beta-Ga₂O₃ [C2/m, no. 12], Al substitutional on Ga next to a Fe substitutional on Ga (AlGa–FeGa), charge 0, spin 5/2, on the Ga site with 6 O at a mean 2.00 Å and the Ga site with 6 O at a mean 2.00 Å, about C1 symmetry, nucleus: O with 2 Ga at 1.83 Å and 1 Fe at 1.96 Å, 1.96 Å from the atom with the most spin | hybrid DFT (HSE06) | oxygen-17 hyperfine interaction tensor eigenvalue closest to zero: -12.4 MHz | oxygen-17 hyperfine interaction tensor eigenvalue with the middle absolute value: -15.2 MHz | largest-magnitude principal value of the ¹⁷O hyperfine tensor: -19.7 MHz | core-polarisation term of the isotropic ¹⁷O HFCC: 2.71 MHz
WCl₅ on GaN(0001) terminated by a 3:1 mix of OH and H₂O on the top Ga atoms, coverage 0.95 per nm², intact | HSE06-D3//r²SCAN+rVV10 (remark: not checked against measurements; the slab has an unscreened polarization field; the surface is metastable, as it has a lower form; at best metastable, as a reacted form is lower in r2SCAN+rVV10; a bond of the surface opens) | E_slab+ads − E_slab − E_ads,free: -2.38 eV
Ge(100)-p(2×2) (clean, buckled dimers), N atom (bonded to 2 C and Ti; one of 2 alike) of intact adsorbed Ti(NMe2)4, coverage 0.78 per nm² | r²SCAN ΔSCF on r²SCAN+rVV10 geometries (remark: not checked against measurements) | initial-state part of the N 1s shift (relative to N bonded to 2 C and Ti in gaseous Ti(NMe2)4): 1.98 eV
monoclinic ZrO₂, Y substitutional on Zr (YZr), net spin 2 μB at charge +1 and 1 μB at charge 0, in a metastable form at charge 0 | hybrid DFT (HSE06) (remark: the same atoms are lower as another defect; such values missed their lab check) | effective phonon frequency ħΩ for charge state +1 in the +1/0 configuration coordinate diagram: 31 meV | reorganisation energy λ for q = 0, starting at the q = +1 equilibrium geometry: 1.29 eV | HR factor, q = 0, starting at the q = +1 geometry: 32 | effective phonon frequency ħΩ for charge state 0 in the +1/0 configuration coordinate diagram: 36 meV | emission bandwidth at 0 K for electron capture by a center of charge +1: 0.54 eV
single interstitial Y atom in a-SiBCN:H with 8% H, charge +1, mean over cells' lowest sites | DFT (r2SCAN) (remark: this method missed its lab check; the glass is a bond-switching model; the guest binds to a flaw of the glass in some cells) | nearest-neighbour distance from Y: 2.26 Å
clean Co(0001), surface Co atom (bonded to 9 Co, and to C and O of the adsorbate; level with the adsorbate-free surface's top heavy atom; one of 3 alike) beside the adsorbed product of the step CCTBA → CO* + C11H10Co2O5* (CCTBA dissociates at its Co-C bond), coverage 1.19 per nm² | r²SCAN ΔSCF on r²SCAN+rVV10 geometries (remark: its lab check passed, but had no case like this; the product may have lower forms; about the mean of a spin-split line) | Co 2p3/2 relative binding energy (substrate line set to zero): -0.11 eV | Co 2p3/2 CLS in the initial-state approximation, relative to the substrate peak: -0.10 eV | Co 2p3/2 XPS shift due to final-state effects, measured from the substrate's own peak: -0.01 eV
hydrogen in-diffusion at Rh(100), the most weakly bound atom of an adsorbed layer of 10.4 H atoms/nm² (6 per cell), with the others left on the surface, from its most stable site on the surface to that up to 2.15 Å deep, no tunneling | RPBE + harmonic transition-state theory on rescaled rev-vdW-DF2 geometries and vibrations (remark: not checked against measurements; the saddle leads to a state with another adatom moved) | log10 k (k in s⁻¹) at 200 °C: 2.4 | log10 k (k in s⁻¹) at 300 °C: 4.2 | log10 k (k in s⁻¹) at 400 °C: 5.5
TaAs [I4₁md, no. 109], free-standing (001) slab, 2.34 nm thick,, 16 atomic layers, unlike faces with the top one Ta-terminated | DFT (r2SCAN) (remark: a lower magnetic state may have been missed; the relaxation wasn't fully converged; magnetic here, unlike the bulk, perhaps spuriously) | density of states at the Fermi level: 0.263 states/(eV atom)